{"formula": "MgRu2O6", "sg": "P321", "case": "(10-10) surface, ending in O over 2 O and MgRu", "xc": "r2SCAN", "moment within spheres of topmost atoms (Ru) [μB]": 1.05}
{"formula": "B2 cobalt monosilicide", "case": "(110) facet, top layer CoSi, then CoSi", "xc": "r2SCAN", "moment within spheres of topmost atoms (Co) [μB]": 0.76}
{"formula": "PrMn2Si2", "sg": "I4/mmm", "case": "(001) facet, top layer half a layer of Pr, then Si", "xc": "r2SCAN", "remark": "4f moments left out", "moment within spheres of topmost atoms (Mn) [μB]": 3.55}
{"formula": "antiperovskite Fe3PdN", "case": "(110) facet, top layer half a layer of Fe, then FePdN", "xc": "r2SCAN", "moment within spheres of topmost atoms (Fe) [μB]": 2.87, "moment within spheres of topmost atoms (Pd) [μB]": 0.44}
{"formula": "hexagonal manganese arsenide", "case": "(0001) facet, top layer half a layer of Mn, then As", "xc": "r2SCAN", "moment within spheres of topmost atoms (Mn) [μB]": 4.00}
{"formula": "NiMn2O6", "sg": "P-31m", "case": "(10-11) facet, top layer O, then O and Mn", "xc": "r2SCAN", "moment within spheres of topmost atoms (Mn) [μB]": 1.49, "moment within spheres of topmost atoms (Ni) [μB]": 1.67}
{"formula": "CuMn(PO4)2", "sg": "P21/m", "case": "(010) facet, top layer O, then O, CuMnP2O4 and 2 O", "xc": "r2SCAN", "moment within spheres of topmost atoms (Cu) [μB]": 0.69, "moment within spheres of topmost atoms (Mn) [μB]": 2.54}
{"formula": "CaCu2GaF8", "sg": "C2/m", "case": "(110) facet, top layer Cu, then F", "xc": "r2SCAN", "moment within spheres of topmost atoms (Cu) [μB]": 0.26}
{"formula": "tetragonal Ba2YCu3O6", "case": "(101) facet, top layer CuO, then Ba", "xc": "r2SCAN", "moment within spheres of topmost atoms (Cu) [μB]": 0.50}
{"formula": "AgMo3O6(PO4)2", "sg": "P21/m", "case": "(100) surface, ending in Ag over O", "xc": "r2SCAN+U", "moment within spheres of topmost atoms (Mo) [μB]": 0.06}
{"formula": "SrCo2Ge2", "sg": "I4/mmm", "case": "(103) facet, top layer Co, then Ge", "xc": "r2SCAN", "moment within spheres of topmost atoms (Co) [μB]": 1.72}
{"formula": "FeIn(AsO4)2", "sg": "I-4m2", "case": "(100) facet, top layer 2 O, then FeInAs2O4", "xc": "r2SCAN+U", "moment within spheres of topmost atoms (Fe) [μB]": 4.03}
{"formula": "Heusler Co2TiGe", "case": "(100) facet, top layer half a layer of Co, then TiGe", "xc": "r2SCAN", "moment within spheres of topmost atoms (Co) [μB]": 1.23}
{"formula": "Ni3Ir2", "sg": "R-3m", "case": "(10-11) facet, top layer half a layer of Ni, then Ni and Ir", "xc": "r2SCAN", "moment within spheres of topmost atoms (Ni) [μB]": 0.94, "moment within spheres of topmost atoms (Ir) [μB]": 0.45}
{"formula": "CaCuO2", "sg": "Cmmm", "case": "(111) surface, ending in half a plane of O over O and CaCu", "xc": "r2SCAN", "moment within spheres of topmost atoms (Cu) [μB]": 0.05}
{"formula": "Co2(SeO3)F2", "sg": "Pnma", "case": "(001) facet, top layer Se, then 2 O (out of O2F2), 2 F (out of O2F2), O and 4 Co", "xc": "r2SCAN+U", "moment within spheres of topmost atoms (Co) [μB]": 2.56}
{"formula": "C6H12CaMnO12", "sg": "C2/c", "case": "(31-1) facet, top layer H (out of CH4O), then H, HO (out of HO2), half a layer of H2O2, O (out of HO2), CH3O (out of CH4O) and O", "xc": "r2SCAN+U+rVV10", "moment within spheres of topmost atoms (Mn) [μB]": 4.25}
{"formula": "double perovskite barium nickel tungstate", "case": "(100) facet, top layer half a layer of Ba, then O", "xc": "r2SCAN+U", "moment within spheres of topmost atoms (Ni) [μB]": 1.66}
{"formula": "hexagonal Gd2O3", "sg": "P-3m1", "case": "(10-11) surface, ending in half a plane of O over Gd", "xc": "r2SCAN", "moment within spheres of topmost atoms (Gd) [μB]": 6.82}
{"formula": "Mn5GeB2", "sg": "I4/mcm", "case": "(101) facet, top layer half a layer of Mn, then Mn and B", "xc": "r2SCAN", "moment within spheres of topmost atoms (Mn) [μB]": 3.96}
{"formula": "Cu2FeSnSe4", "sg": "I-42m", "case": "(001) surface, ending in half a plane of Cu over 2 Se", "xc": "r2SCAN", "moment within spheres of topmost atoms (Fe) [μB]": 3.33}
{"formula": "Ba2SmCu3O6", "sg": "P4/mmm", "case": "(103) surface, ending in O over O and O", "xc": "r2SCAN", "remark": "4f moments left out", "moment within spheres of topmost atoms (Cu) [μB]": 0.35}
{"formula": "NiPt5", "sg": "Cmmm", "case": "(131) facet, top layer NiPt5, then NiPt5", "xc": "r2SCAN", "moment within spheres of topmost atoms (Ni) [μB]": 1.25}
{"formula": "CoFe2Se4", "sg": "C2/m", "case": "(20-1) surface, ending in Se over Se and Fe", "xc": "r2SCAN", "moment within spheres of topmost atoms (Fe) [μB]": 2.92, "moment within spheres of topmost atoms (Co) [μB]": 1.74}
{"formula": "SrCo2(PO4)2", "sg": "P-1", "case": "(001) facet, top layer Sr, then O", "xc": "r2SCAN+U", "moment within spheres of topmost atoms (Co) [μB]": 2.56}
{"formula": "Ba2IrO4", "sg": "I41/acd", "case": "(101) facet, top layer O, then BaO and Ir", "xc": "r2SCAN", "moment within spheres of topmost atoms (Ir) [μB]": 1.06}
{"formula": "nickel selenite", "sg": "Pnma", "case": "(110) facet, top layer half a layer of Se2O2, then O", "xc": "r2SCAN+U", "moment within spheres of topmost atoms (Ni) [μB]": 1.65}
{"formula": "La2MnGaO6", "sg": "P21/c", "case": "(010) facet, top layer 2 O, then La", "xc": "r2SCAN+U", "moment within spheres of topmost atoms (Mn) [μB]": 3.22}
{"formula": "CaMn2P2", "sg": "P-3m1", "case": "(10-11) facet, top layer Mn, then P", "xc": "r2SCAN", "moment within spheres of topmost atoms (Mn) [μB]": 3.91}
{"formula": "Fe2Co3Ni2", "sg": "C2/m", "case": "(112) facet, top layer Fe2Co3Ni2, then Fe2Co3Ni2", "xc": "r2SCAN", "moment within spheres of topmost atoms (Co) [μB]": 1.95, "moment within spheres of topmost atoms (Fe) [μB]": 3.13, "moment within spheres of topmost atoms (Ni) [μB]": 0.81}
{"formula": "C3H9F6N3O2V2", "sg": "P2221", "case": "(010) facet, top layer 2 H, then HC2 (out of H4C2), half a layer of H, half a layer of N, half a layer of H, 2 N, 3 H (out of H4C2), 2 F, C and 2 F", "xc": "r2SCAN+U+rVV10", "moment within spheres of topmost atoms (V) [μB]": 0.73}
{"formula": "Sr2Rh3Ir", "sg": "R-3m", "case": "(01-12) surface, ending in half a plane of RhIr over Sr", "xc": "r2SCAN", "moment within spheres of topmost atoms (Ir) [μB]": 0.47}